Simulation summary

TiCl<sub>4</sub> adsorbate on Ge(110) with a complete Ge–H termination layer, molecular adsorption, coverage 0.74 nm⁻² by rev-vdW-DF2//r2SCAN+rVV10 (remark: not checked against measurements) → ΔE<sub>ads</sub> (negative means binding) -0.32 eV
atomic H adsorbed on α-quartz SiO2(0001) with 9.7 geminal silanols per nm², θ = 0.70 nm⁻² by ωB97M-V//r2SCAN+rVV10 (remark: the same calculation in r2SCAN+rVV10 missed its lab check) → ΔE<sub>ads</sub> (negative means binding) 0.03 eV, E<sub>ads</sub> (vs. ½ H<sub>2</sub>) 2.39 eV
CH<sub>4</sub> on clean α-Al<sub>2</sub>O<sub>3</sub>(0001), molecular adsorption, coverage 0.73 nm⁻² by ωB97M-V//r2SCAN+rVV10 → ΔE<sub>ads</sub> (negative means binding) -0.37 eV
MoO2Cl2 adsorbed on Mo(110) precovered with 10.7 Si per nm², 1.12 nm² cell by rev-vdW-DF2 (remark: this method missed its lab check on clean surfaces; an adsorbed state may be short-lived) → binding energy to the surface (negative if bound) -2.10 eV
MeNH2 adsorbed on hydroxylated monoclinic HfO2(-111), with 2.3 terminal OH and 2.3 bridging OH per nm², molecular adsorption, coverage 0.76 nm⁻² by r2SCAN+rVV10 (remark: not checked against measurements) → ΔE<sub>ads</sub> (negative means binding) -1.59 eV
MeOH adsorbed on Si(100)-(2×1), with one Cl on each dimer atom, molecular adsorption, coverage 0.85 nm⁻² by RPA+rSE@PBEsol//r2SCAN+rVV10 (remark: not checked against measurements) → ΔE<sub>ads</sub> (negative means binding) -0.23 eV
GaEt3 adsorbed on β-Si3N4(0001) with 6.0 NH2 and 6.0 NH per nm², coverage 0.67 per nm², intact by rev-vdW-DF2//r2SCAN+rVV10 (remark: not checked against measurements) → ΔE<sub>ads</sub> (negative means binding) -1.01 eV
SiCl<sub>4</sub> on the rutile TiO<sub>2</sub> (110) surface, bare, molecular adsorption, coverage 0.87 nm⁻² by ωB97M-V//r2SCAN+rVV10 (remark: not checked against measurements; depends on the slab's thickness; at best metastable, as a reacted form is lower in r2SCAN+rVV10) → ΔE<sub>ads</sub> (negative means binding) -0.79 eV
SiCl4 adsorbed on TiN(111), with a full layer of O in the places of the next N, coverage 1.08 per nm², intact by r2SCAN+rVV10 (remark: not checked against measurements; an idealized termination) → ΔE<sub>ads</sub> (negative means binding) -0.43 eV
NH3 adsorbed on Ru(0001) precovered with 1.9 chd per nm², 1.59 nm² cell, chd: 1,3-cyclohexadiene by rev-vdW-DF2 (remark: this method missed its lab check on clean surfaces) → binding energy to the surface (negative if bound) -0.91 eV